Computed values

crystal, system, functional, remark, result
aqueous cleavage of the Si-O bond of SiF2-O in the ring SiF2O(SiH2O)3 (a cluster model of SiO2) by HF, "3 extra explicit H2O, [etchant] = 1 M, associative pathway", ωB97M-V/C-PCM//B3LYP-D4, this method missed its lab check, "G(INT4, adduct) − G(separated reactants) at 25 °C 35.8 kJ mol⁻¹; Gibbs free energy of the fourth transition state (Si-O bond cleavage) relative to the separated reactants at 25 °C 45.7 kJ mol⁻¹; Gibbs free energy change from the separated reactants to the product complex at 25 °C 42.4 kJ mol⁻¹"
the aqueous oxidation of the Si-H bond of SiHF2-H by HO2⁻, "3 further explicit waters, etchant at 1 mol/L, multistep oxidation", LC-ωPBE-D3(BJ)/SMD//B3LYP-D4, this method missed its lab check, "G(INT4, adduct) − G(separated reactants) at 25 °C -46.1 kJ mol⁻¹; Gibbs energy of the fifth transition state relative to the separated reactants (H-O forms, Si-H breaks, O-O breaks and H transfer, 25 °C) 50.2 kJ/mol; Gibbs free energy change from the separated reactants to the product complex at 25 °C -505.6 kJ mol⁻¹"
"Si-N bond breaking in silicon nitride (modeled by the cluster SiF3-NHSiH3) by H2O with assistance from 1,2-ethanediamine in aqueous solution", "3 extra explicit H2O, [etchant] = 1 M, associative pathway", ωB97M-V/SMD//B3LYP-D4, this method missed its lab check, "G(INT4, adduct) − G(separated reactants) at 25 °C -19.4 kJ mol⁻¹; Gibbs free energy change from the separated reactants to the product complex at 25 °C -74.9 kJ mol⁻¹"
the aqueous cleavage of the Si-N bond of SiF3-N(SiH3)2 (a cluster model of silicon nitride) by water (helped by ethylenediamine), "3 further explicit waters, etchant at 1 mol/L, associative path", PBE0-D3(BJ)/SMD//B3LYP-D4, this method missed its lab check, "G(INT4, adduct) − G(separated reactants) at 25 °C -24.8 kJ mol⁻¹; Gibbs free energy of the fifth transition state (Si–N bond cleavage) relative to the separated reactants at 25 °C -24.2 kJ mol⁻¹; Gibbs free energy change from the separated reactants to the product complex at 25 °C -77.8 kJ mol⁻¹"
aqueous-phase Si–N bond breaking by HF in silicon nitride modeled by the Si(NH2)2F-NHSiH3 cluster, "2 extra explicit H2O, [etchant] = 1 M, associative pathway", ωB97M-V/C-PCM//B3LYP-D4, this method missed its lab check, "G(INT4, adduct) − G(separated reactants) at 25 °C -39.2 kJ mol⁻¹; Gibbs free energy change from the separated reactants to the product complex at 25 °C -99.1 kJ mol⁻¹"
F⁻-assisted hydrolysis of the Si–O bond in SiF3-OSiH3 (SiO2 cluster model) in aqueous solution, "3 extra explicit H2O, [etchant] = 1 M, associative pathway", ωB97M-V/SMD//B3LYP-D4, this method missed its lab check, "G(INT4, adduct) − G(separated reactants) at 25 °C -16.4 kJ mol⁻¹; G(fifth intermediate, adduct) − G(separated reactants) at 25 °C 22.4 kJ mol⁻¹; Gibbs free energy of TS6 (Si-O bond cleavage) relative to the separated reactants at 25 °C 22.8 kJ mol⁻¹; Gibbs free energy change from the separated reactants to the product complex at 25 °C -10.4 kJ mol⁻¹"
the aqueous cleavage of the Si-N bond of Si(NH2)3-N(SiH3)2 (a cluster model of silicon nitride) by H3PO4 with H3O⁺, "3 further explicit waters, etchant at 1 mol/L, its parts already together, associative path", r2SCAN-D4/SMD//B3LYP-D4, this method missed its lab check, "G(INT4, adduct) − G(separated reactants) at 25 °C -141.8 kJ mol⁻¹; relative Gibbs free energy of TS5 (3 H transfers, 25 °C, separated reactants = 0) -96.9 kJ mol⁻¹; G(fifth intermediate, adduct) − G(separated reactants) at 25 °C -117.2 kJ mol⁻¹; Gibbs free energy of TS6 (Si-N bond cleavage) relative to the separated reactants at 25 °C -98.7 kJ mol⁻¹; Gibbs free energy change from the separated reactants to the product complex at 25 °C -127.1 kJ mol⁻¹"
"aqueous reaction SiF3-NH2 + OH⁻ (Si–N scission, SiN_x cluster model)", "3 extra explicit H2O, [etchant] = 1 M, associative pathway", r2SCAN-D4/SMD//B3LYP-D4, this method missed its lab check, "G(INT4, adduct) − G(separated reactants) at 25 °C -68.4 kJ mol⁻¹; Gibbs free energy of the fifth transition state (Si–N bond cleavage) relative to the separated reactants at 25 °C -53.1 kJ mol⁻¹; Gibbs free energy change from the separated reactants to the product complex at 25 °C -106.6 kJ mol⁻¹"
H3O⁺-promoted Si–N hydrolysis of the hydrogen-rich nitride or polysilazane cluster model SiH(NH2)2-NHSiH3 in water, "3 extra explicit H2O, [etchant] = 1 M, associative pathway", DLPNO-CCSD(T)/CBS//B3LYP-D4 plus ωB97M-V/SMD solvation, this method missed its lab check, "G(INT4, adduct) − G(separated reactants) at 25 °C -32.9 kJ mol⁻¹; relative Gibbs free energy of TS5 (3 H transfers, 25 °C, separated reactants = 0) -3.2 kJ mol⁻¹; G(fifth intermediate, adduct) − G(separated reactants) at 25 °C -83.5 kJ mol⁻¹; Gibbs free energy of TS6 (Si-N bond cleavage) relative to the separated reactants at 25 °C -67.0 kJ mol⁻¹; Gibbs free energy change from the separated reactants to the product complex at 25 °C -109.1 kJ mol⁻¹"
aqueous Si-N acid hydrolysis of Si(NH2)3-NHSi(NH2)3 (SiN cluster model) with H3O⁺, "3 extra explicit H2O, [etchant] = 1 M, associative pathway", r2SCAN-D4/SMD//B3LYP-D4, this method missed its lab check, "G(INT4, adduct) − G(separated reactants) at 25 °C -45.0 kJ mol⁻¹; G(fifth intermediate, adduct) − G(separated reactants) at 25 °C -74.2 kJ mol⁻¹; Gibbs free energy of TS6 (Si-N bond cleavage) relative to the separated reactants at 25 °C -48.0 kJ mol⁻¹; Gibbs free energy change from the separated reactants to the product complex at 25 °C -141.3 kJ mol⁻¹"
scission by HF(aq) with HCl(aq) of the Si–N bond in the Si(NH2)2(OH)-NHSiH3 cluster model of SiN_x, "with 3 extra water molecules treated explicitly, 1 mol L⁻¹ preassembled etchant, via an associative pathway", r2SCAN-D4/SMD//B3LYP-D4, this method missed its lab check, "G(INT4, adduct) − G(separated reactants) at 25 °C -128.0 kJ mol⁻¹; Gibbs free energy of the fifth transition state (Si–N bond cleavage) relative to the separated reactants at 25 °C -103.2 kJ mol⁻¹; Gibbs free energy change from the separated reactants to the product complex at 25 °C -141.5 kJ mol⁻¹"